Computed values

TlAlF4 (Cmcm); HSE06; calculated bandgap energy: 5.24 eV
NiGe3P4 (I-42m); HSE06; calculated bandgap energy: 0.34 eV
Hf2CP (P6_3/mmc); PBEsol; calculated bandgap energy: 0.00 eV
rock salt RbF (Fm-3m); HSE06; calculated bandgap energy: 7.64 eV; vs observed: band gap 10.4 eV
SrZnSb2 (P2_1/m); r2SCAN+rVV10; calculated bandgap energy: 0.00 eV
Li2GeS3 (C2/m); HSE06; calculated bandgap energy: 1.91 eV
NaTl2ScI6 (Fm-3m); r2SCAN; calculated bandgap energy: 2.46 eV
Zn(OH)F (Pnma); HSE06; calculated bandgap energy: 4.87 eV; vs observed: Zn(OH)F (Pna21): optical gap 3.6 eV (298 K, direct transition assumed, UV-Vis Tauc plot)
RbBiSbF7 (Pmn2_1); HSE06; calculated bandgap energy: 5.27 eV
AgGa2 (Fm-3m); r2SCAN; calculated bandgap energy: 0.00 eV
Ag3TeI (Pmm2); r2SCAN+rVV10; calculated bandgap energy: 0.51 eV
HfSiO4 (I4_1/amd); HSE06; calculated bandgap energy: 7.28 eV; vs observed: HfSiO4 (amorphous): band gap 6.0 eV